C6 I3 N3 O6 [C2/c] by r2SCAN+D4 → net magnetization 0.00 μB/atom
B4 Lu1 Mo1 [Cmmm] by r²SCAN → net magnetization 0.00 μB/atom